First-principles data

Ru(10-15) surface step *Ru(acac)2 + *H → *Ru(acac) + *Hacac, Hacac: acetylacetone (enol), acac: acetylacetonate by harmonic transition-state theory on optB88-vdW//rev-vdW-DF2 (remark: the same calculation in rev-vdW-DF2 missed its lab check on barriers; close to its periodic image, so may depend on the cell's size) → log10 of the forward rate constant in s⁻¹ (200 °C, per site at unit coverages) -0.1, log10 of the forward rate constant in s⁻¹ (300 °C, per site at unit coverages) 2.4, log10 of the forward rate constant in s⁻¹ (400 °C, per site at unit coverages) 4.2, log10 of the backward rate constant in s⁻¹ (300 °C, per site at unit coverages) 4.3
the reaction Mo(CH2CHCH2)(CO)* → Mo(CO)* + CH2CHCH2* on Mo(110) by harmonic transition-state theory on rev-vdW-DF2 (remark: this method missed its lab check on barriers) → log10 of the forward rate constant in s⁻¹ (200 °C) 6.5, log10 of the forward rate constant in s⁻¹ (300 °C) 7.6, log10 of the forward rate constant in s⁻¹ (400 °C) 8.4, log10 of the backward rate constant in s⁻¹ (300 °C, per site at unit coverages) 9.6